DFT results

With PET-OMat-S+D3(BJ) (machine-learned potential), we obtain for CsGeP (space group P3m1) a volume per atom of 28.5 A^3/atom.
Calculations on BaMg8As6 (space group R-3) with DFT-LDA yield a m_e* of 0.08 m₀.
With r2SCAN meta-GGA, we obtain for RbScTe2 (space group R-3m) a softest optical mode frequency at q = 0 (negative if unstable) of 67.87 cm⁻¹, a lattice thermal conductivity (κ_xx + κ_yy + κ_zz)/3 at 300 K of 2.821 W/m-K, a κ_L (⊥ c, 300 K) of 3.086 W/m-K, a lattice thermal conductivity κ_L along c at 300 K of 2.292 W/m-K and an average κ_L at 300 K (isotopically pure) of 2.864 W/m-K.
Calculations on HfAlB4 (space group P6/mmm) (2 + 2 superlattice) with r2SCAN meta-GGA yield a calculated band gap of 0.00 eV.
Calculations on YAgPb2S4 (space group P2/m) with GGA-PBEsol yield a ΔE_f of -0.91 eV per atom.
With GGA-PBEsol, we obtain for silver metavanadate (space group Cm) a static dielectric constant κ of 9.2.
Calculations on CoPtH6 (space group R-3) with rSCAN yield an electronic DOS in a window of about ±0.2 eV centered on the Fermi energy of 0.073 states/eV per atom, a spin polarization ratio near the Fermi energy of 99.86 % and a maximum local spin moment of 1.024 Bohr magnetons.
Calculations on BeZn4STe4 (space group I-4) with MACE-MPA-0 (machine-learned potential) yield an isotropic shear modulus μ (Hill approximation) of 24.75 GPa, an E_VRH of 63.96 GPa, an elastic tensor component C11 of 77.35 GPa, an elastic tensor component C12 of 34.10 GPa, an elastic tensor component C13 of 41.25 GPa and an elastic tensor component C33 of 74.45 GPa.